Simulation summary

formula, symmetry, case, method, remark, surface energy [J/m^2]
Pr2MgIr2, Immm, (101) surface, r2SCAN meta-GGA, -, 1.20
luzonite-type InGa3P4, P-43m, (100) surface, r2SCAN+rVV10, -, 1.23
TiW2Re, "Immm, no. 71", (1 1 4) facet, DFT (PBEsol), -, 3.62
Ag5Au4Zn2, "C2/m, no. 12", (2 0 -5) facet, r2SCAN meta-GGA, -, 1.03
Mn10Sn3Ge3, "P-62m, no. 189", (10-12) facet, r2SCAN meta-GGA, -, 0.78
La2Ni9Al, "Cmmm, no. 65", (1 3 0) facet, r2SCAN meta-GGA, -, 1.82
CaAl(HAsO4)(AsO4)·2H2O, "P21, no. 4", (1 0 -2) facet, r2SCAN+rVV10, -, 0.71
BiScSe3, "P21/m, no. 11", (1 0 -1) facet, r2SCAN+rVV10, -, 0.38
Sc2TiPt3, "P4/mmm, no. 123", (2 1 3) facet, r2SCAN meta-GGA, -, 1.47
MnIn8(PF6)7F6, "P1, no. 1", (0 1 1) facet, r2SCAN meta-GGA, perhaps lowered by a distortion, 0.21
Hf2RuOs, "Fm-3m, no. 225", (1 1 1) facet, r2SCAN meta-GGA, -, 2.92
La3Ga4, R-3, (14-50) surface, r2SCAN meta-GGA, -, 0.83
Ag8Hg4FeGe3O16, "C2, no. 5", (1 0 0) facet, r2SCAN meta-GGA, -, 0.39
Ti2WGa, "P4/mmm, no. 123", (1 0 2) facet, r2SCAN meta-GGA, -, 2.44
In5As3Se3, "P31m, no. 157", (21-30) facet, r2SCAN meta-GGA, may be polar, 0.56
zinc-blende BP, "F-43m, no. 216", (1 1 1) facet, r2SCAN+rVV10, may be polar, 2.94
Zn16Si16Sb31As, C2, (210) surface, r2SCAN meta-GGA, may be polar, 0.65
ScHfSi2, "Amm2, no. 38", (1 0 0) facet, r2SCAN meta-GGA, -, 1.66
SnNbO4, "Cm, no. 8", (1 0 0) facet, r2SCAN meta-GGA, perhaps lowered by a distortion, 0.67
TaPd6Ag, P4/mmm, (001) surface, r2SCAN meta-GGA, -, 1.41
rhombohedral B13C2, -, (0001) facet, r2SCAN meta-GGA, -, 2.54
Co10GaB3, "Fm-3m, no. 225", (1 0 0) facet, r2SCAN meta-GGA, -, 2.45
Sc7In8AlSe16, "C2/m, no. 12", (1 2 -1) facet, r2SCAN meta-GGA, -, 0.34
Pb2InI5, I4/mcm, (101) surface, r2SCAN+rVV10, -, 0.23
Zn16Ti7SiO32, "C2/m, no. 12", (0 2 1) facet, r2SCAN meta-GGA, -, 1.12
La16RuO16Se3S8, "Cm, no. 8", (2 0 -1) facet, r2SCAN meta-GGA, -, 0.80
cryolite-type Na3CuF6, P21/c, (11-3) surface, r2SCAN+U+rVV10, -, 0.72
Ta4GeB, "P4/mcc, no. 124", (1 0 1) facet, r2SCAN meta-GGA, -, 2.92
Rb3Bi2I6Br3, "P21/c, no. 14", (1 0 3) facet, r2SCAN+rVV10, -, 0.18
ZnPdF6, "R-3, no. 148", (01-12) facet, r2SCAN meta-GGA, -, 0.41
Cs2SnSe3, "C2/m, no. 12", (0 0 1) facet, r2SCAN+rVV10, -, 0.24
Ir2Sn3, "P63/mmc, no. 194", (10-10) facet, r2SCAN meta-GGA, -, 1.08